DFT results

compound; space group; case; method; remark; lattice thermal conductivity κ_L at 300 K for a boundary mean free path of 20 nm [W m-1 K-1]; lattice thermal conductivity κ_L at 300 K for a boundary mean free path of 100 nm [W m-1 K-1]; lattice thermal conductivity κ_L at 300 K for a boundary mean free path of 1000 nm [W m-1 K-1]
3C-SiC; F-43m; Au on Si's site, neutral, 3 unpaired electrons, 1e20 defects/cm³; HSE06 (partly with r²SCAN force constants) + T-matrix and Boltzmann transport; "the same calculation in r2SCAN missed its lab check; leaves out scattering by the defect's spin or reorientation; from a small supercell, whose images affect the defect strongly"; 31.1; 70.0; 112